Calculated properties

We ran optB88-vdW on boron nitride (BN) (P6_3/mmc, #194) (layered hexagonal structure, uniaxial tension along [2-1-10], other stresses relaxed) (remark: not checked against measurements; in r2SCAN+rVV10 an instability sets in before the peak) and found that its nominal tensile strain at the stress maximum is 35 %.
We ran DFT (r2SCAN) on silicon dioxide (SiO2) (P4_2/mnm, #136) (rutile structure, uniaxial tensile stress along [001]) (remark: not checked against measurements; in r2SCAN an instability sets in before the peak) and found that its nominal tensile strain at the stress maximum is 25 %.
We ran RPBE on tantalum monocarbide (TaC) (Fm-3m, #225) (under uniaxial tension along [110], all other stress components relaxed) (remark: not checked against measurements; in r2SCAN an instability sets in before the peak) and found that its nominal tensile strain at the stress maximum is 35 %.
We ran DFT (r2SCAN) on Ge3N4 (P63/m) (β-Si3N4-type structure, in tension along [2-1-10], other stresses relaxed) (remark: not checked against measurements; the crystal gives way abruptly) and found that its nominal tensile strain at the stress maximum is 19.4 %.